| Compound | Space group | System | Functional | Remark | Result |
|---|---|---|---|---|---|
| MnAlSi(001) surface | P4/nmm, #129 | 11.4 Å film | SevenNet-l3i5 (machine-learned potential) | - | specific surface energy 0.84 J/m^2 |
| Rh2ZnIn5(001) surface | P4_2/m, #84 | 10.7 Å film | PBEsol | - | electronic density of states near the Fermi level (within about 0.2 eV) 0.494 states/eV per atom |
| 6H-carborundum | P6_3mc, #186 | niobium atom occupying a silicon lattice site (Nb_Si) (site 2 of 3), 1 in 24 | r2SCAN | - | lattice constant a 3.094 Å; lattice constant c 15.22 Å; average distance from the dopant site to its 4 nearest neighbors 2.046 Å; per-atom volume change ΔV/V0 1.780 % |
| CaGe3(100) surface | I4/mmm, #139 | 7.6 Å film | PET-MAD-S 1.6 (machine-learned potential) | - | specific surface energy 0.49 J/m^2 |
| MnNiSn(11-20) surface | P6_3/mmc, #194 | 8.6 Å film | PBEsol | - | WF 4.66 eV |
| NbSn2 | Fddd, #70 | - | r2SCAN | - | electronic density of states near the Fermi level (within about 0.4 eV) 0.495 states/eV per atom; isotropic shear modulus μ (Hill approximation) 48.45 GPa; E_Hill 125.8 GPa; Voigt-Reuss-Hill Poisson ratio ν_VRH 0.298; polycrystalline longitudinal elastic wave velocity vl 4.556 km/s; transverse elastic wave velocity in the polycrystal 2.443 km/s |
| α-NiMoO4 | C2/m | Au substituting for Mo (site 2 of 2), 1 in 4 | HSE06 | - | lattice constant a 9.309 Å; b-axis length 8.748 Å; lattice constant c 7.671 Å; average distance from the dopant site to its 4 nearest neighbors 2.244 Å; per-atom volume change ΔV/V0 -1.522 % |
| double perovskite Ba2UZnO6 | - | neutral Zn-on-U antisite, 40-atom simulation cell | B3PW91 | - | calculated width of the largest electronic gap close to EF 2.520 eV; calculated HOMO-LUMO gap 0.000 eV |
| CaYPt2 | P4/mmm, #123 | neutral yttrium-on-platinum antisite (Y_Pt), 32-atom cell, from the pure elements | r2SCAN+SOC | doubtful: it includes the strain energy of another functional's geometry | formation enthalpy 2.78 eV |
| InSbO3 | R-3, #148 | - | MACE-MPA-0+D3(BJ) (machine-learned potential) | - | formation energy per atom -1.62 eV/atom |
| Cu2CoSiO5 | C2/m | neutral Si-on-Co antisite, 36-atom cell | r2SCAN+rVV10 | - | total spin moment per cell 15 Bohr magnetons; highest spin moment of any atom 2.645 Bohr magnetons |
| Sr6Mg2N | Fm-3m, #225 | neutral strontium self-interstitial (Sr_i), 36-atom cell | r2SCAN+SOC | - | electronic density of states near the Fermi level (within about 0.4 eV) 0.861 states/eV per atom |